DFT results

crystal & system & functional & quadrupole coupling eQVzz/h of ⁶⁹Ga [MHz] & net spin on the atom (in its Voronoi cell) [electrons] \\
\hline
gallium mononitride (GaN) & Fᵢ-Fe_Ga associate, charge -1, spin 5/2, about Cs symmetry, nucleus: Ga with 4 N at 1.91 to 1.95 Å, 3.2 Å from the atom with the most spin, mean of 2 alike & DD-PBE0 on HSE06 geometries & -7.69 & 0.007 \\